Calculated properties

the first transition state in the aqueous cleavage of the Si-O bond of Si(NH2)2(OH)-OSiH3 (a cluster model of silicon oxynitride) by HF, 3 further explicit waters, etchant at 1 mol/L, associative path; at this point: Si-O forms by ωB97M-V/SMD//B3LYP-D4 => WBI(Si–O_leaving) 0.73, IAO partial charge of the central Si 1.84 e, IAO atomic charge on the departing O atom -1.01 e, forming-bond Si–O Wiberg index 0.17
Si(OCH₃)₂(CH₂CH₂CH₃)–OCH₃ in aqueous solution, before any attack on the bond shown by the dash by ωB97M-V/SMD//B3LYP-D4 => WBI(Si–O_leaving) 0.74, IAO partial charge of the central Si 1.82 e, IAO atomic charge on the departing O atom -0.76 e, highest occupied molecular orbital (HOMO) energy -10.273 eV, LUMO level (possibly a diffuse orbital) 1.067 eV
second transition state in the aqueous cleavage of the Si-O bond of SiF3-OPO(OH)2 (a cluster model of phosphosilicate glass) by water (helped by H3PO4), 3 further explicit waters, etchant at 1 mol/L, associative path; at this point: H transfer by ωB97M-V/SMD//B3LYP-D4 => WBI(Si–O_leaving) 0.64, IAO partial charge of the central Si 2.04 e, IAO atomic charge on the departing O atom -0.98 e
transition state 1 in the aqueous-phase Si–O scission of the SiO₂ model cluster SiF₃-OSi(OH)₃ by H₃PO₄, 3 further explicit waters, etchant at 1 mol/L, associative path; at this point: Si-O forms and H transfer by ωB97M-V/SMD//B3LYP-D4 => WBI(Si–O_leaving) 0.75, IAO partial charge of the central Si 2.08 e, IAO atomic charge on the departing O atom -1.02 e, forming-bond Si–O Wiberg index 0.23
aqueous Si(CH3)3-OSi(CH3)2(OSi(CH3)3), before any attack on the bond shown by the dash by ωB97M-V/SMD//B3LYP-D4 => WBI(Si–O_leaving) 0.72, IAO partial charge of the central Si 1.59 e, IAO atomic charge on the departing O atom -1.00 e, highest occupied molecular orbital (HOMO) energy -9.919 eV, LUMO level (possibly a diffuse orbital) 0.981 eV
the second intermediate in the aqueous cleavage of the Si-O bond of SiH(OH)2-OSiH3 (a cluster model of hydrogen silsesquioxane) by HF with H3O⁺, 3 further explicit waters, etchant at 1 mol/L, its parts already together, associative path; at this point: adduct by ωB97M-V/SMD//B3LYP-D4 => WBI(Si–O_leaving) 0.31, IAO partial charge of the central Si 1.70 e, IAO atomic charge on the departing O atom -0.84 e, Wiberg bond index of the newly formed Si–F bond 0.54
second transition state in the aqueous cleavage of the Si-O bond of Si(OH)3-OH by HF with H3PO4, 3 further explicit waters, etchant at 1 mol/L, its parts already together, associative path; at this point: H transfer by ωB97M-V/SMD//B3LYP-D4 => WBI(Si–O_leaving) 0.48, IAO partial charge of the central Si 1.92 e, IAO atomic charge on the departing O atom -0.80 e
second intermediate in the aqueous cleavage of the Si-O bond of SiF3-OB(OH)2 (a cluster model of borosilicate glass) by F⁻, 3 further explicit waters, etchant at 1 mol/L, associative path; at this point: adduct by ωB97M-V/SMD//B3LYP-D4 => WBI(Si–O_leaving) 0.55, IAO partial charge of the central Si 1.99 e, IAO atomic charge on the departing O atom -0.89 e
the second intermediate in the aqueous cleavage of the Si-O bond of SiF3-OSi(OH)3 (a cluster model of SiO2) by water (helped by ethylenediamine), 3 further explicit waters, etchant at 1 mol/L, associative path; at this point: adduct by ωB97M-V/SMD//B3LYP-D4 => WBI(Si–O_leaving) 0.69, IAO partial charge of the central Si 2.00 e, IAO atomic charge on the departing O atom -1.03 e
first transition state in the aqueous cleavage of the Si-O bond of Si(OH)3-OAl(OH)2(H2O) (a cluster model of a silicate of Al) by H3PO4, 3 further explicit waters, etchant at 1 mol/L, associative path; at this point: Si-O forms and 2 H transfers by ωB97M-V/SMD//B3LYP-D4 => WBI(Si–O_leaving) 0.72, IAO partial charge of the central Si 1.88 e, IAO atomic charge on the departing O atom -1.06 e, forming-bond Si–O Wiberg index 0.30
second transition state in the aqueous cleavage of the Si-O bond of Si(OH)3-OH by NH2OH (by its O), 3 further explicit waters, etchant at 1 mol/L, associative path; at this point: H transfer by ωB97M-V/SMD//B3LYP-D4 => WBI(Si–O_leaving) 0.45, IAO partial charge of the central Si 1.88 e, IAO atomic charge on the departing O atom -0.80 e
second intermediate along the pathway by which NH₃ breaks the Si–O bond of Si(OSiH₃)F₂-OSiH₃ (a cluster representing SiO₂) in water, 3 further explicit waters, etchant at 1 mol/L, associative path; at this point: adduct by ωB97M-V/SMD//B3LYP-D4 => WBI(Si–O_leaving) 0.58, IAO partial charge of the central Si 1.89 e, IAO atomic charge on the departing O atom -0.99 e, Wiberg bond index of the newly formed Si–N bond 0.45